triclinic Ta$_2$NiTe$_2$O$_{10}$ (P-1, triclinic) was studied in r2SCAN+U, where its √⟨u_a²⟩ of Ni at 298 K equals 0.073 Å, its rms displacement of Ni along the b axis at 298 K equals 0.066 Å, its Ni c-axis RMS displacement at 298 K equals 0.083 Å, its √⟨u_a²⟩ of Ta at 298 K equals 0.063 Å, its rms displacement of Ta along the b axis at 298 K equals 0.063 Å and its Ta c-axis RMS displacement at 298 K equals 0.065 Å.